formula & symmetry & case & functional & atomic volume [Å³ per atom] \\
\hline
ordered TiNiGe$_{0.25}$Si$_{0.75}$ & Pm & uniaxial strain ε = -0.5% along [100] & GGA-PBEsol & 13.0 \\